First-principles data

Within HSE06 hybrid DFT, the (100) surface of BeCd2SeTe2 (I-4m2) (6.4 Å film) is found to have an electron affinity (EA) of 3.61 eV.
Within HSE06 hybrid DFT, Mo substituting for Sn in alpha-Sn (Fd-3m) (1 in 32) (remark: doubtful: the average over energy may be far from the value at the Fermi level itself, and can even change the other way) is found to have an electronic DOS in a window of about ±0.4 eV centered on the Fermi energy of 0.063 states/eV per atom and an electron spin polarization in an energy window around E_F of 48.69 %.
The (001) surface of Sr2CuP2O8 (C2/m) (12.6 Å film) was studied in r2SCAN+D3(BJ)-ATM (remark: not the ground state; doubtful: it includes the strain energy of another functional's geometry), where its E_surf equals 0.52 J/m².
Within r2SCAN meta-GGA, an Y-for-Zr substitution (site 1 of 2) in Zr3HfO8 (P-4m2, No. 115) (Y doping level: 8.33%) is found to have a total spin moment per cell of 0.998 μB and a maximum atom-resolved spin moment of 0.053 μB.
OsLi2Cl6 (R-3, No. 148) was studied in rVV10 (remark: without LO-TO splitting), where its highest optical phonon frequency at Γ equals 326 cm-1.
Neutral interstitial Pd in Pd6LuNaO8 (Pm-3, No. 200) (calculated in a cell of 32 atoms) was studied in BEEF-vdW, where its theoretical energy gap between occupied and unoccupied states equals 0.000 eV.
The (001) surface of Pd8Cu2In (C2/m) (11.8 Å film) was studied in GGA-PBEsol, where its electronic DOS in a window of about ±0.2 eV centered on the Fermi energy equals 0.924 states/eV per atom.
a (11-20)-oriented GaAu surface (P6_3/mmc, No. 194) (t_film = 9.6 Å) was studied in r2SCAN+SOC, where its work function Φ equals 4.48 eV.
Within DFT-LDA, HfZr2S3Se3 (Cm) (remark: doubtful: it includes the strain energy of another functional's geometry) is found to have a ΔH_mix relative to HfSSe (Cm) and ZrSSe (Cm) of -0.988 meV/atom.
Within GGA-PBEsol, a neutral Fe interstitial in BaFeS2O8 (P-3) (36-atom cell, from the pure elements) is found to have an energy of formation of 3.07 eV.
Within HSE06 hybrid DFT, AgAu2Nb (R3m, No. 160) is found to have a theoretical band gap of 0.00 eV.
Ta6C5 (C2/m, No. 12) was studied in SOGGA, where its electronic DOS in a window of about ±0.4 eV centered on the Fermi energy equals 0.317 states/eV per atom.
V2O5 (C2/m) was studied in mBEEF, where its theoretical band gap equals 2.22 eV. Experimentally, V2O5 (Pmmn) has a band gap of 2.17 eV.
A neutral missing O atom (site 3 of 6) in ZrHf3O8 (Pmm2, No. 25) (calculated in a cell of 24 atoms) was studied in DFT-LDA, where its theoretical largest energy gap near the Fermi level equals 2.497 eV and its theoretical energy gap between occupied and unoccupied states equals 1.113 eV.
Neutral Y on the Zr site in Mo4ZrY (F-43m, No. 216) (24-atom cell, μ_i = μ_i(pure element)) was studied in DFT-LDA (remark: doubtful: it includes the strain energy of another functional's geometry), where its energy of formation equals 0.46 eV.
Within GGA-PBEsol, CoFe3Mn2Sc2C2 (Fmmm, No. 69) is found to have a ΔE_f of -0.24 eV/atom.
A Cs-for-Ba substitution in Pt3IrBa2Ge4 (P-4m2, No. 115) (on 1 of 8 sublattice sites) was studied in BEEF-vdW (remark: doubtful: the cells may differ in a second way, such as a distortion that only some of them made, so their differences needn't come from the stated change), where its electronic DOS in a window of about ±0.4 eV centered on the Fermi energy equals 0.551 states/eV per atom.
A neutral Si vacancy (site 2 of 3) in Ti2VSi3 (Amm2) (36-atom cell, from the pure elements) was studied in PET-OMat-S (machine-learned potential), where its energy of formation equals 1.63 eV.
Al3NiCeSi (Cm, No. 8) was studied in OFR2 (remark: doubtful: it includes the strain energy of another functional's geometry), where its ΔH_mix relative to CeNiAl4 (Cmcm) and CeNiSi4 (Cmcm) equals -14.49 meV/atom.
Within HSE06+D3, Ga4TeSeS2 (Pm, No. 6) is found to have a theoretical band gap of 1.90 eV.
Within rMS-RPBEl, the (110) surface of La3GaO (P4/mmm) (5.3 Å film) is found to have a work function Φ of 2.52 eV.
A Fe-for-vanadium substitution in Pd2Pt9V (P4/mmm, No. 123) (on 1 of 4 sublattice sites) was studied in OFR2 (remark: doubtful), where its total spin moment per cell equals 5.923 μB.
Within r2SCAN+rVV10, a Sc-for-Zr substitution in TiZrSe4 (P2/m, No. 10) (on 1 of 4 sublattice sites) is found to have an electronic DOS in a window of about ±0.4 eV centered on the Fermi energy of 0.194 states/eV per atom.
Within GGA-PBEsol, the (101) surface of Hf5Fe4Cu (P4/mmm) (9.1 Å film) is found to have an E_surf of 2.80 J/m².
a (0 1 0)-oriented Ge3O4 surface (Pbam, No. 55) (t_film = 8.4 Å) was studied in GGA-PBEsol, where its E_surf equals 0.36 J/m².
a (1 0 0)-oriented trirutile WCr2O6 surface (t_film = 9.1 Å) was studied in AM05 (remark: not the ground state), where its net magnetization equals 0.67 Bohr magnetons per atom.
Pd6Ca8Sr (R-3, No. 148) was studied in GGA-PBEsol, where its electronic DOS in a window of about ±0.4 eV centered on the Fermi energy equals 0.449 states/eV per atom.
Within r2SCAN+SOC, neutral interstitial Sn in SnCa3 (P6_3/mmc, No. 194) (calculated in a cell of 24 atoms) is found to have an electronic DOS in a window of about ±0.4 eV centered on the Fermi energy of 0.326 states/eV per atom.
Within MS1, a (1 0 0)-oriented BiPd2Sr surface (Pna2_1, No. 33) (t_film = 11.6 Å) (remark: doubtful: it includes the strain energy of another functional's geometry) is found to have an E_surf of 0.70 J/m².
a (1 1 0)-oriented half-Heusler NiErSb surface (t_film = 6.6 Å) was studied in PBEsol+DMFT, where its long-time d-shell moment in the paramagnet (maximum over sites) equals 0.081 μB, its max. d-shell μ_inst equals 0.966 μB and its quasi-particle mass in units of the bare band mass equals 1.149.
Within GGA-PBEsol, a (1 0 0)-oriented CsO2Cl surface (Cmcm, No. 63) (t_film = 12.9 Å) is found to have an E_surf of 0.19 J/m².
Within PET-MAD-S 1.6+D3(BJ) (machine-learned potential), GaCs2H4Cl (P4/mmm, No. 123) is found to have a mean atomic volume of 26.9 A^3/atom.